First-principles data

Calculations on the elementary step cyclo[C(CH$_2$CH$_3$)CH(O)CHCHCH]* → (EtCp)* + O* over Rh(100) with r2SCAN+rVV10//rev-vdW-DF2 (remark: the same calculation in rev-vdW-DF2 missed its lab check) yield an activation barrier from the adsorbed reactant of 0.77 eV.
With r2SCAN+rVV10//rev-vdW-DF2, we obtain for AlH$_2$(CH$_3$)(ads) → AlH(CH$_3$)(ads) + H(ads) on Al-terminated NiAl(100) (remark: the same calculation in rev-vdW-DF2 missed its lab check) an activation barrier from the adsorbed reactant of 0.47 eV and an energy of the transition state relative to the gas-phase reactant of -2.59 eV.